Computed values

Nb₃TeAt₇ (#156) was studied in r²SCAN+rVV10, where its number of electrons in occupied 6p states per At atom equals 5.1 and its mean energy of the filled astatine 6p states measured from the valence band edge equals -2.79 eV. Within r²SCAN+rVV10, thallium thorium chloride (TlThCl₅) (#71) is found to have a number of electrons in occupied 3p states per Cl atom of 5.4 and a mean energy of the filled chlorine 3p states measured from the valence band edge of -1.64 eV. Within r²SCAN+rVV10, BiLa₄NTe (#63) is found to have a number of electrons in occupied 5p states per Te atom of 4.3 and an occupied Te 5p band center relative to the Fermi level of -4.00 eV. Within DFT-r2SCAN, WPr₃O₆Cl₃ (#176) is found to have a number of electrons in occupied 3p states per Cl atom of 5.4 and a mean energy of the filled chlorine 3p states measured from the valence band edge of -1.73 eV. Within r²SCAN+rVV10, C15H11BrO (P-1) is found to have a number of electrons in occupied 4p states per Br atom of 5.0 and a mean energy of the filled bromine 4p states measured from the valence band edge of -2.36 eV. Within r²SCAN+rVV10, KS₂F₉ (#2) is found to have a number of electrons in occupied 3p states per K atom of 6.0, a mean energy of the filled potassium 3p states measured from the valence band edge of -10.84 eV, a number of electrons in occupied 3p states per S atom of 1.8, a mean energy of the filled sulfur 3p states measured from the valence band edge of -6.57 eV, a number of electrons in occupied 2p states per F atom of 5.3 and a mean energy of the filled fluorine 2p states measured from the valence band edge of -4.18 eV. C₁₅H₁₈O₃S (#4) was studied in r²SCAN+rVV10, where its number of electrons in occupied 2p states per C atom equals 2.9, its mean energy of the filled carbon 2p states measured from the valence band edge equals -4.33 eV, its number of electrons in occupied 1s states per H atom equals 0.7, its mean energy of the filled hydrogen 1s states measured from the valence band edge equals -4.91 eV, its number of electrons in occupied 2p states per O atom equals 4.7 and its mean energy of the filled oxygen 2p states measured from the valence band edge equals -3.29 eV. scandium gallium oxide (Sc₃GaO) (#194) was studied in DFT-r2SCAN, where its number of electrons in occupied 3d states per Sc atom equals 1.8, its occupied Sc 3d band center relative to the Fermi level equals -2.22 eV, its number of electrons in occupied 4s states per Ga atom equals 1.2, its occupied Ga 4s band center relative to the Fermi level equals -6.68 eV, its number of electrons in occupied 4p states per Ga atom equals 2.9 and its occupied Ga 4p band center relative to the Fermi level equals -2.21 eV.